Within r2SCAN ΔSCF on r2SCAN+rVV10 geometries, a Cl atom (bonded to Al; accepting an H bond from O) of intact adsorbed AlMe2Cl on hydroxylated anatase TiO2(001) at a terminal OH coverage of 4.7 nm⁻² (coverage 0.78 per nm²) (remark: its lab check passed, but had no case like this; the real surface's full reconstruction is left out; at best metastable, as a reacted form is lower) is found to have a Cl 2p3/2 BE (vs. E_vac of the adsorbate-free surface, one-point calibration to experiment) of 203.76 eV.
A Cl atom (bonded to Nb; Cl-Nb 2.27 Å) of intact adsorbed NbCl5 on (101)-oriented α-cristobalite SiO2 with surface concentrations of 2.4 × 10¹⁴ OSi(CH3)3/cm² and 2.4 × 10¹⁴ OH/cm² (coverage 0.61 per nm²) was studied in r2SCAN ΔSCF on r2SCAN+rVV10 geometries (remark: its lab check passed, but had no case like this; one of several forms of this termination), where its Cl 2p3/2 BE (vs. E_vac of the adsorbate-free surface, one-point calibration to experiment) equals 204.59 eV.
A Cl atom (bonded to Ga, and to Hf of the surface) of intact adsorbed GaCl3 on a-HfO2 (6.7 OH/nm²) (coverage 0.84 per nm²) was studied in r2SCAN ΔSCF on r2SCAN+rVV10 geometries (remark: its lab check passed, but had no case like this; one small patch, and a learned potential made the glass; a bond of the surface opens), where its Cl 2p3/2 BE (vs. E_vac of the adsorbate-free surface, one-point calibration to experiment) equals 203.69 eV.
Within PBEsol ΔSCF on r2SCAN+rVV10 geometries, a Cl atom (bonded to Si; accepting 2 H bonds from N; one of 2 alike) of intact adsorbed SiCl4 on AlN (10-10) face with all top aluminum sites singly occupied by NH2 and all top nitrogen sites singly occupied by hydrogen (coverage 1.08 per nm²) (remark: its lab check passed, but had no case like this) is found to have a Cl 2p3/2 BE (vs. E_vac of the adsorbate-free surface, one-point calibration to experiment) of 202.47 eV.
A Cl atom (bonded to B) of intact adsorbed BCl3 on bare (10-10) face of beta-Si3N4 (coverage 0.76 per nm²) was studied in r2SCAN ΔSCF on r2SCAN+rVV10 geometries (remark: its lab check passed, but had no case like this; at best metastable, as a reacted form is lower; a bond of the surface opens), where its Cl 2p3/2 BE (vs. E_vac of the adsorbate-free surface, one-point calibration to experiment) equals 206.37 eV.